{"compound": "(110) TaNbRu2 surface", "space_group": "P4/mmm, No. 123", "system": "4.3 Å thick film", "method": "GGA-PBEsol", "work function [eV]": 4.44}
{"compound": "Ta6Mo", "space_group": "C2/m", "system": "(001) surface, 21.7 Å film", "method": "GGA-PBEsol", "work function [eV]": 3.85}
{"compound": "(001) B1 HfN surface", "system": "13.5 Å thick film", "method": "GGA-PBEsol", "work function [eV]": 2.34, "expt.": "HfN (Fm-3m): work function 3.7 eV"}
{"compound": "(010) Zr2PtNi surface", "space_group": "P21/m, No. 11", "system": "6.3 Å thick film", "method": "GGA-PBE", "work function [eV]": 3.81}